{"formula": "CuNb13O33", "sg": "C2/m", "case": "(001) surface, ending in half a plane of NbO over O, from the bulk band edges", "xc": "r²SCAN", "electron affinity (EA) [eV]": 5.71}
{"formula": "SrZn2As2", "sg": "P-3m1", "case": "(0001) face, outermost layer Zn, subsurface As, from the bulk band edges", "xc": "HSE", "electron affinity (EA) [eV]": 3.54}
{"formula": "BaSr2TiO5", "sg": "Immm", "case": "(100) face, outermost layer BaSr2TiO5, subsurface BaSr2TiO5, from the bulk band edges", "xc": "r²SCAN", "electron affinity (EA) [eV]": 0.79}
{"formula": "ZnBeSe2", "sg": "P-4m2", "case": "(112) face, outermost layer Se, subsurface ZnBe, from the bulk band edges", "xc": "r²SCAN", "electron affinity (EA) [eV]": 2.91}